DFT results

| Compound | Case | Method | Remark | Result |
|---|---|---|---|---|
| AlEt3 adsorbed on Si(110), with one H on each top Si atom | associative (non-dissociative) adsorption at 0.80 nm⁻² | RPBE-D3//r²SCAN+rVV10 | not checked against measurements; counts from the monomer, though the vapour can be largely dimers | energy of adsorption, negative when adsorption is favorable -0.57 eV |
| InGaZnO4 in a low-density amorphous state at 5.24 g/cm³ | O atom (bonded to 1 In, 1 Ga and 1 Zn; 3.76 Å from the defect) at an O vacancy (charge 0; the missing O was bonded to 2 In and 2 Zn; nearest metals In at 1.5 Å, Zn at 2.3 Å, In at 2.3 Å, Zn at 3.3 Å and Ga at 3.4 Å) | r²SCAN | not checked against measurements; a learned potential made the glass; with the core hole its sign may differ | initial-state contribution to the O 1s binding energy shift from the average over O atoms in the defect-free film 0.18 eV; change in the atom's initial-state O 1s binding energy on introducing the defect 0.15 eV |
| a-SiO2 surface at a coverage of 4.1 Si-CH3 nm⁻² | etch step (*O)3Si(CH3) + HF(g) → (*O)2SiF(CH3) + *OH (HF breaking the Si-O back bond), at the Si atom initially coordinated to three O at 1.62, 1.64 and 1.67 Å and one C at 1.85 Å, breaking the 1.62 Å bond, 1.45 nm² supercell | HSE06-D3(BJ)//r²SCAN+rVV10 | may include the release of crowding strain; one patch of a glass that a learned potential made; one site of one small amorphous model | calculated bandgap of the thin slab with surface states in the adsorbed-product configuration 6.53 eV |
| hydroxylated m-HfO2(-111) with 2.3 terminal and 2.3 bridging OH groups per nm² | loss peak (mostly the O-H stretch of hydrogen-bonded OH bonded to two Hf) in the infrared difference spectrum (after less before, reacting groups only, field normal to the surface, 20 cm-1 line width) of the step O-H* + Hf(OMe)4 → O-Hf(OMe)3* + MeOH, lateral cell size 1.3 nm² | r²SCAN+rVV10 | such values missed their lab check in r2SCAN+rVV10; the product may have lower forms | ν̃_harm 3111 cm-1 |
| bare Ru(0001) surface | W atom (bonded to 6 C, and to 2 Ru of the surface) of intact adsorbed W(CO)6, θ = 0.99 nm⁻² | r²SCAN+rVV10 | at best metastable, as a reacted form is lower | minimum W–C bond length 2.00 Å; maximum W–C bond length 2.40 Å; closest W–Ru contact distance to the surface 2.71 Å; max. W-Ru bond length (adsorbate-substrate) 2.75 Å; z − z(top heavy atom of the adsorbate-free surface) 2.4 Å |